With DFT (PBEsol), we obtain for substitutional In on the Ga site (In(Ga)) (8-fold site) in MgCo4Ga3 (space group R-3m) (1 in 12) (remark: doubtful: two programs disagree under PBEsol) a ΔE_sub of 1.31 eV.